Simulation summary

| formula | symmetry | method | remark | total magnetic moment per atom [μ_B/atom] |
|---|---|---|---|---|
| hexagonal Mo2 N10 Rb1 Ta7 | P-6m2, No. 187 | PBEsol | - | 0.00 |
| hexagonal B18 Nb4 Pt6 Ti5 | P-6m2, No. 187 | r²SCAN | - | 0.00 |
| cubic Fe1 Mn1 Ti1 V1 | F-43m, No. 216 | r²SCAN | - | 0.27 |
| orthorhombic F8 Mn1 Ni1 | Pmmn, No. 59 | r2SCAN+rVV10 | - | 0.00 |
| orthorhombic Al1 Ca1 Mg1 | Imma, No. 74 | r²SCAN | - | 0.00 |
| trigonal Al8 C21 Ti28 | P-3, No. 147 | LDA | - | 0.00 |
| tetragonal Ca3 F2 N2 Sr1 | P-4m2, No. 115 | HSE06 | - | 0.00 |
| trigonal In1 O6 Te1 Tl1 | P321, No. 150 | r2SCAN+rVV10 | - | 0.00 |
| cubic Cu1 N2 Ni6 Zn1 | Pm-3m, No. 221 | PBEsol | the magnetic order is undecided | 0.00 |
| cubic Al1 O6 Sc3 | Ia-3, No. 206 | r²SCAN | - | 0.00 |
| Ba6Ti3Te2O18 | Immm | r²SCAN | - | 0.00 |
| Pt11Ge6 | Amm2 | r²SCAN | - | 0.00 |